DFT results

DD-PBE0 on HSE06 geometries predicts that the complex formed by C replacing O and La replacing Hf (C_O–La_Hf) in ferroelectric orthorhombic HfO2 (charge 0, spin 1/2, on the O site with 4 Hf at a mean 2.18 Å, about C1 symmetry, nucleus: Hf with 6 O at 2.05 to 2.17 Å and 1 C at 2.57 Å, 2.57 Å from the atom with the most spin) (remark: the electron may be partly the host's own; the isotropic part lacks core polarization) has a Hf-177 isotropic HFCC of 55.1 MHz and a dipolar ¹⁷⁷Hf hyperfine coupling constant T (A∥ = a_iso + 2T) of 7.98 MHz.